compound	functional	remark	longest C-O bond length within the adsorbate [Å]
TaCp(CO)4 adsorbed on N-terminated ε-TaN(10-11)	rev-vdW-DF2	-	1.38
Ru(CO)5 adsorbed on Al/Ru-terminated RuAl(110)	rev-vdW-DF2	a pose with a barely broken bond is lower; some starts fell apart, so it may be short-lived	1.25